At the DFT-r2SCAN level, IrYO₄ (P2₁/c, No. 14) shows an effective hole mass along a direction tilted 2° from the c axis of 1.2 m_0, a mh* (∥ b) of 5.0 m_0 and an effective mass of holes at 2° to the bc-plane normal of 5.5 m_0.

At the r2SCAN+rVV10 level, HfYLa₂As₄ (P2/m, No. 10) shows a plasma energy of 3.69 eV, a root-mean-square Fermi velocity of 7.47 ×10⁵ m/s, an interconnect figure of merit ρλ of 27.1 ×10⁻¹⁶ Ω m², a smallest principal plasma frequency of 3.62 eV, an ωp,max of 3.77 eV and a resistivity–mean free path product along the best axis of 26.2 ×10⁻¹⁶ Ω m².

At the DFT-r2SCAN level, Sr₂OsO₆H (P1, No. 1) shows an enthalpy of formation of -2.02 eV atom⁻¹.

According to r2SCAN+rVV10, C₁₄H₁₆N₂S (P-1, No. 2) has a volume per atom of 9.2 Å^3/atom.

At the r2SCAN+U+rVV10 level, TiSrTlCl₆ (Cc, No. 9) shows an a-axis electron effective mass of 4.9 m_0 and a conduction-band effective mass along b of 33 m_0.

According to DFT-r2SCAN, Sc₄SiAsS₂ (P2/m, No. 10) has a real dielectric function ε1(633 nm) of 6.0 and an imaginary part of the relative permittivity at 633 nm of 12.

According to r2SCAN+U, CoCuAg₂F₆ (P2₁/c, No. 14) has a valence-band effective DOS at room temperature of 1.6e+20 per cm³, a spacing between the uppermost valence band and the next one of like spin of 0.00 eV and an energy separation between the spin-up and spin-down valence-band maxima of 0.68 eV.

At the DFT-r2SCAN level, CdNi₄Er (F-43m, No. 216) shows an optical reflectivity R at 450 nm of 46 %, an optical reflectivity R at 550 nm of 62 %, an optical reflectivity R at 633 nm of 68 % and an optical reflectivity R at 650 nm of 69 %.

At the DFT-r2SCAN level, In₃FeY₂ (P6₃/mmc, No. 194) shows a Bader volume averaged over Y sites of 18.4 Å³, a Bader volume averaged over Fe sites of 19.6 Å³ and a Bader volume averaged over In sites of 27.3 Å³.

At the r2SCAN+rVV10 level, C₁₀H₁₆N₁₀OS₂ (P-1, No. 2) shows a distance to the convex hull of 176 meV atom⁻¹, a cohesive energy per atom of 4.51 eV atom⁻¹ and a crystal density of 1.52 g/cm³.

According to DFT-r2SCAN, Al₂AuZr₂ (C2/m, No. 12) has a real dielectric function ε1(633 nm) of -1.9 and an imaginary part of the relative permittivity at 633 nm of 17.

At the DFT-r2SCAN level, Al₂CuZr₆ (P-62m, No. 189) shows an average Zr Bader charge of 0.79 e, an average Cu Bader charge of -1.86 e and an average Al Bader charge of -1.43 e.